Simulation summary

| compound | system | method | remark | result |
|---|---|---|---|---|
| Hf₀.₅Zr₀.₅O₂ (polar orthorhombic, Pca2_1) with Mg on 3.12% of cation sites and O-site vacancies of which 1.56% of O sites are compensating and 1.56% uncompensated | zero stress, one Zr₁₆Hf₁₅MgO₆₂ special quasirandom structure (SQS) | hybrid DFT (HSE06) | not checked against measurements | mean static permittivity (at fixed strain) 23.7; mean optical permittivity 4.65; static permittivity along the long axis a (at fixed strain) 20.2; static permittivity along b (at fixed strain) 25.1; static permittivity along the polar axis c (at fixed strain) 25.7 |
| calcium-doped Hf₀.₇₅Zr₀.₂₅O₂ in the polar Pca2_1 phase, Ca on 3.12% of cation sites with compensating V_O on 1.56% of O sites | zero stress, one Hf₂₃Zr₈CaO₆₃ special quasirandom structure (SQS) | DFT (PBEsol) | - | mean static permittivity (at fixed strain) 23.2; static permittivity along the long axis a (at fixed strain) 20.6; static permittivity along b (at fixed strain) 24.9; static permittivity along the polar axis c (at fixed strain) 24.0 |
| Ba,W-codoped polar orthorhombic HfO₂ (Pca2₁) with 6.25% Ba and 6.25% W on the cation sites | zero stress, one Hf₂₈Ba₂W₂O₆₄ special quasirandom structure (SQS) | r2SCAN+rVV10 | - | mean static permittivity (at fixed strain) 25.8; static permittivity along the long axis a (at fixed strain) 22.0; static permittivity along b (at fixed strain) 29.3; static permittivity along the polar axis c (at fixed strain) 26.1 |
| monoclinic (P21/c) Hf0.5Zr0.5O2 with Pr on 18.8% of the cation sites and compensating vacancies on 4.69% of the O sites | stress-free, one quasi-random Hf13Zr13Pr6O61 cell | DFT (r2SCAN) | the monoclinic phase is strongly distorted | mean static permittivity (at fixed strain) 20.1; lowest principal static permittivity (at fixed strain) 17.2; middle principal static permittivity (at fixed strain) 20.3; highest principal static permittivity (at fixed strain) 22.8 |
| yttrium and vanadium co-doped tetragonal-phase ZrO₂ (P42/nmc), at 6.25% and 6.25% of cation sites, respectively | zero stress, one Zr₂₈Y₂V₂O₆₄ special quasirandom structure (SQS) | r2SCAN+rVV10 | this method missed its lab check | mean static permittivity (at fixed strain) 36.7; lowest principal static permittivity (at fixed strain) 22.9; middle principal static permittivity (at fixed strain) 42.0; highest principal static permittivity (at fixed strain) 45.4 |
| yttrium-doped ZrO₂ in the polar Pca2_1 phase, Y on 12.5% of cation sites with compensating V_O on 3.12% of O sites | (001) film, in-plane biaxial strain -2%, a single quasi-random Zr₂₈Y₄O₆₂ configuration | r2SCAN+rVV10 | not checked against measurements; a more distorted form of the stress-free polar phase is lower; linear only in small fields | mean static permittivity (at fixed strain) 31.5; static permittivity normal to the film (at fixed strain) 50.9; static permittivity along the long axis a (at fixed strain) 19.4; static permittivity along b (at fixed strain) 24.3; static permittivity along the polar axis c (at fixed strain) 50.9 |
| anatase TiO2 with 1 Lu for Ti and 1 F for O in 16 formula units | lowest arrangement found, stress-free, space group Pm, the ideal anatase cell's axes a ≤ b, single domain at 0 K and fixed strain | DFT (PBEsol) | the same calculation in r2SCAN+rVV10 missed its lab check; functionals disagree on whether it's polar; the cell is polar, so this may be a frozen ferroelectric's response | mean static permittivity 55.6; static permittivity along a 55.2; static permittivity along b 83.9; static permittivity along c 27.7 |
| polar Pca2₁ HfO₂ with anion-site C at 3.12% and charge-compensating O vacancies at 3.12% of the O sites | Hf₃₂C₂O₆₀ periodic cell, no epitaxial constraint, relaxed lattice | DFT (r2SCAN) | - | mean static permittivity (at fixed strain) 23.2; static permittivity along the long axis a (at fixed strain) 20.1; static permittivity along b (at fixed strain) 25.1; static permittivity along the polar axis c (at fixed strain) 24.5 |
| silicon and cerium co-doped tetragonal-phase ZrO₂ (P42/nmc), at 3.12% and 3.12% of cation sites, respectively | zero stress, one Zr₃₀SiCeO₆₄ special quasirandom structure (SQS) | DFT (r2SCAN) | the same calculation in r2SCAN+rVV10 missed its lab check | mean static permittivity (at fixed strain) 48.1; lowest principal static permittivity (at fixed strain) 20.2; middle principal static permittivity (at fixed strain) 60.8; highest principal static permittivity (at fixed strain) 63.2 |
| lanthanum- and hydrogen-doped tetragonal Hf₀.₅Zr₀.₅O₂ (space group P42/nmc) with La on 6.25% of the cation sites and H on 3.12% of the anion sites | zero stress, one Hf₁₅Zr₁₅La₂O₆₂H₂ special quasirandom structure (SQS) | DFT (r2SCAN) | the same calculation in r2SCAN+rVV10 missed its lab check; the tetragonal cell is distorted, and is tetragonal only on average; linear only in small fields | mean static permittivity (at fixed strain) 54.0; lowest principal static permittivity (at fixed strain) 22.0; middle principal static permittivity (at fixed strain) 59.3; highest principal static permittivity (at fixed strain) 80.8 |
| polar orthorhombic (Pca21) ZrO2 with Mg on 3.12% of the cation sites, compensating vacancies on 1.56% of the O sites and uncompensated vacancies on 1.56% of the O sites | stress-free, one quasi-random Zr31MgO62 cell | DFT (r2SCAN) | not checked against measurements | mean static permittivity (at fixed strain) 26.0; mean optical permittivity 5.14; static permittivity along the long axis a (at fixed strain) 21.5; static permittivity along b (at fixed strain) 27.4; static permittivity along the polar axis c (at fixed strain) 29.1 |
| monoclinic P21/c HfO₂ co-doped with Mg (3.12%) and Ta (6.25%) on the cation sublattice | zero stress, one Hf₂₉Ta₂MgO₆₄ special quasirandom structure (SQS) | DFT-LDA | - | mean static permittivity (at fixed strain) 17.9; lowest principal static permittivity (at fixed strain) 14.6; middle principal static permittivity (at fixed strain) 18.6; highest principal static permittivity (at fixed strain) 20.6 |
| Ho-doped m-HfO₂ (P21/c), 6.25 cat% Ho, with 1.56% compensating O vacancies | zero stress, one Hf₃₀Ho₂O₆₃ special quasirandom structure (SQS) | DFT-LDA | - | mean static permittivity (at fixed strain) 17.1; lowest principal static permittivity (at fixed strain) 14.3; middle principal static permittivity (at fixed strain) 17.6; highest principal static permittivity (at fixed strain) 19.3 |
| Mg,Ta-codoped polar orthorhombic ZrO₂ (Pca2₁) with 6.25% Mg and 12.5% Ta on the cation sites | zero stress, one Zr₂₆Ta₄Mg₂O₆₄ special quasirandom structure (SQS) | r2SCAN+rVV10 | - | mean static permittivity (at fixed strain) 25.8; static permittivity along the long axis a (at fixed strain) 21.8; static permittivity along b (at fixed strain) 27.8; static permittivity along the polar axis c (at fixed strain) 27.7 |
| anatase TiO2 with 2 La for Ti and 1 W for Ti in 8 formula units | lowest arrangement found, stress-free, space group P1, the ideal anatase cell's axes a ≤ b, single domain at 0 K and fixed strain | r2SCAN+rVV10 with PBEsol's Born charges and ε∞ | this method missed its lab check; the anatase cell is probably only metastable; the anatase cell is partly reconstructed; another form of the cell is lower in this method | mean static permittivity 18.8; static permittivity along a 24.7; static permittivity along b 15.7 |
| P42/nmc tetragonal ZrO₂, Pr on 12.5% of cation sites, compensating O vacancies on 3.12% of O sites | zero stress, one Zr₂₈Pr₄O₆₂ special quasirandom structure (SQS) | r2SCAN+rVV10 | this method missed its lab check | mean static permittivity (at fixed strain) 35.7; lowest principal static permittivity (at fixed strain) 25.2; middle principal static permittivity (at fixed strain) 35.7; highest principal static permittivity (at fixed strain) 46.4 |
| aluminum- and hydrogen-doped tetragonal Hf₀.₅Zr₀.₅O₂ (space group P42/nmc) with Al on 6.25% of the cation sites and H on 3.12% of the anion sites | zero stress, one Hf₁₅Zr₁₅Al₂O₆₂H₂ special quasirandom structure (SQS) | DFT-LDA | the same calculation in r2SCAN+rVV10 missed its lab check; the tetragonal cell is distorted, and is tetragonal only on average; the cell is held, and may deform if free; linear only in small fields; functionals disagree widely | mean static permittivity (at fixed strain) 39.7; lowest principal static permittivity (at fixed strain) 18.9; middle principal static permittivity (at fixed strain) 39.7; highest principal static permittivity (at fixed strain) 60.6 |
| monoclinic P21/c ZrO₂ co-doped with Ge (3.12%) and Sn (3.12%) on the cation sublattice | zero stress, one Zr₃₀GeSnO₆₄ special quasirandom structure (SQS) | DFT-LDA | - | mean static permittivity (at fixed strain) 19.4; lowest principal static permittivity (at fixed strain) 16.0; middle principal static permittivity (at fixed strain) 20.0; highest principal static permittivity (at fixed strain) 22.2 |
| perovskite BaTiO₃/BaZrO₃ (110) superlattice | 2 and 2 cation planes in turn, stress-free, space group Pma2, pseudocubic axes a ≤ b, single domain at 0 K and fixed strain | DFT-LDA | the same calculation in r2SCAN+rVV10 missed its lab check; the cell is polar, so this may be a frozen ferroelectric's response | mean static permittivity 64.9; static permittivity normal to the layers 75.4; static permittivity along a 81.5; static permittivity along b 81.5; static permittivity along c 31.7 |
| monoclinic P21/c HfO₂ co-doped with Ba (3.12%) and Mo (3.12%) on the cation sublattice | zero stress, one Hf₃₀BaMoO₆₄ special quasirandom structure (SQS) | hybrid DFT (HSE06) | - | mean static permittivity (at fixed strain) 19.3; lowest principal static permittivity (at fixed strain) 15.7; middle principal static permittivity (at fixed strain) 19.8; highest principal static permittivity (at fixed strain) 22.4 |
| Y,P-codoped polar orthorhombic Hf₀.₅Zr₀.₅O₂ (Pca2₁) with 3.12% Y and 3.12% P on the cation sites | zero stress, one Hf₁₅Zr₁₅YPO₆₄ special quasirandom structure (SQS) | hybrid DFT (HSE06) | - | mean static permittivity (at fixed strain) 23.2; static permittivity along the long axis a (at fixed strain) 19.8; static permittivity along b (at fixed strain) 24.4; static permittivity along the polar axis c (at fixed strain) 25.6 |